Simulation summary

L12 Pd3Au / EAM (force field) / energy of mixing from Pd and Au in the Fm-3m structure: -29.40 meV/atom
L10 PdAu (P4/mmm) / r2SCAN+rVV10 / energy of mixing from Pd and Au in the Fm-3m structure: -92.35 meV/atom